Compound & Method & Remark & Nearest-neighbour distance to Zn at the saddle point for the most facile hop [angstrom] & Vertical distance above the clean surface's outermost atom at the saddle of the minimum-barrier hop [angstrom] & Bader charge at the saddle point for the most favorable hop [e] & Absolute Hirshfeld spin moment of the adatom at the saddle point of the easiest hop [μ_B] \\
\hline
Mo adatom on pseudomorphic 2 ML Zn/Cu(111) & r²SCAN+rVV10 & functionals disagree on its spin; the added element's arrangement is assumed & 2.65 & 1.99 & 0.32 & 4.39 \\